{"compound": "BiInScO2", "space_group": "I4mm", "system": "+2.4% biaxial strain in (001), no Poisson relaxation", "method": "MACE-MPA-0 (machine-learned potential)", "E_strained − E_unstrained [meV/atom]": 11.07, "average in-plane stress (tensile positive) [GPa]": 3.701}
{"compound": "AlGaCuTa", "space_group": "Pmmm", "method": "HSE12s", "DOS near EF (about ±0.2 eV) [states/eV per atom]": 0.184, "⟨vF⟩ [10⁵ m/s]": 8.451}
{"compound": "Zn2CuBa", "space_group": "R3m", "method": "OFR2", "cell volume per atom [A^3/atom]": 23}
{"compound": "InGaAl2N4", "space_group": "Amm2", "method": "r2SCAN", "volumetric mass density [g/cm^3]": 5.154, "mean NN distance [angstrom]": 1.928, "lattice parameter a [angstrom]": 3.219, "unit-cell edge length b [angstrom]": 6.457, "cell length c [angstrom]": 9.133, "mean N-site bond distance (CN = 4) [angstrom]": 1.978}
{"compound": "K4H4TeSSe2", "space_group": "Cm", "method": "optPBE-vdW", "formation energy per atom [eV/atom]": -0.7}
{"compound": "GaBAs2", "space_group": "R3m", "system": "at 7.5 GPa", "method": "M08-SO", "calculated Eg^dir [eV]": 3.610}
{"compound": "Ba2RuTlO6", "space_group": "Fm-3m", "method": "PBEsol", "remark": "not the ground state", "cell volume per atom [A^3/atom]": 14}
{"compound": "Sc2GeTe", "space_group": "P63/mmc", "system": "under uniaxial strain of +3.6% in the [11-20] direction", "method": "MACE-MPA-0 (machine-learned potential)", "minimum optical phonon frequency ω_min at the Γ point (imaginary modes negative) [cm-1]": 71.86}